Simulation summary

| formula | symmetry | system | theory | remark | e²qQ/h (⁹¹Zr) [MHz] |
|---|---|---|---|---|---|
| monoclinic ZrO2 | P21/c | H_i-O_i pair, charge 0, spin 1/2, about C1 symmetry, nucleus: Zr with 8 O at 2.10 to 2.40 Å, 2.21 Å from the atom with the most spin | PBEsol on HSE06 geometries | this charge is never the stable one; the sign means little, as η is near 1 | -32.6 |